Within ωB97M-V//ωB97X-D3(BJ), the vapor-phase conversion of B(CH3)3 and Zn(C2H5)2 into B(CH2CH3)(CH3)2 and Zn(C2H5)(CH3) by exchange of ligands (remark: not checked against measurements) is found to have a 298 K enthalpy of the transition structure for elementary step 2 of 2 on the singlet PES relative to infinitely separated reactants of 6.2 kJ mol⁻¹.
Within PBE0-D3(BJ)//ωB97X-D3(BJ), the vapor-phase conversion of IrCl3 into IrH2Cl3 via H2 oxidative addition (remark: the same calculation in ωB97M-V missed its lab check on activation energies; DFT didn't confirm the whole path; strong spin-orbit coupling is left out) is found to have a 298 K enthalpy of the transition structure for elementary step 2 of 2 on the singlet PES relative to infinitely separated reactants of -33.8 kJ mol⁻¹.
Within r2SCAN-D4//ωB97X-D3(BJ), the gas-phase ligand-exchange reaction IrF6 + SiH3N(CH3)2 → Ir(N(CH3)2)F5 + SiH3F (remark: not checked against measurements; part of the path wasn't followed, so the barrier may be higher; strong spin-orbit coupling is left out) is found to have a transition-state enthalpy at 298 K (relative to the separated reactants, doublet path) of -6.0 kJ/mol.
Within PW6B95-D3(BJ)//ωB97X-D3(BJ), the gas-phase oxygen transfer VOCl3 + CO → VCl3 + CO2 (remark: the same calculation in ωB97M-V missed its lab check on activation energies; spin-contaminated; part of the path wasn't followed, so the barrier may be higher) is found to have a singlet TS enthalpy at 298 K with respect to the isolated reactants of 132.4 kJ mol⁻¹.